[r²SCAN+rVV10] Cs2NdDySe2S2 (Pm): volume = 31.3 Å³/atom